Formula & Symmetry & Case & Functional & Result & experimental value \\
\hline
LiPdBa$_2$ & R3m & constrained to the Ba$_2$NiLi lattice & r²SCAN & average nearest-neighbour interatomic distance 3.008 Å; ⟨d⟩ from the Pd site to its 3 NNs 2.619 Å & - \\
antiperovskite Mn$_4$N & - & +1% [001] uniaxial strain & LDA & D(E) averaged from about 0.2 eV below to about 0.2 eV above E$_F$ 1.404 states/eV per atom; spin polarisation of the electronic states near the Fermi level 15.17 %; maximum site-projected spin moment 3.140 Bohr magnetons & unstrained Mn4N (ε, Pm-3m): ordered moment 3.85 μB (for Mn, 77 K, Mn I site, neutron diffraction) \\
InAlB2P4 & Pmm2 & at 5 GPa & LDA & V/N 15.6 Å3/atom & - \\
Lu$_4$O & Pm-3m & - & HSE06 & V/N 22.8 Å3/atom & - \\